Computed values

Compound  System  Functional  Remark  Lowest principal value of the elastic dipole (positive if it expands the crystal) (charge 0) [eV]  Middle principal value of the elastic dipole (positive if it expands the crystal) (charge 0) [eV]  Highest principal value of the elastic dipole (positive if it expands the crystal) (charge 0) [eV]
α-quartz silicon(IV) oxide  Hf_Si–Zr_Si center, ground-state configuration in each charge state  DD-r2SCAN  the pair may not be bound; not checked against measurements  5.2  5.9  16.6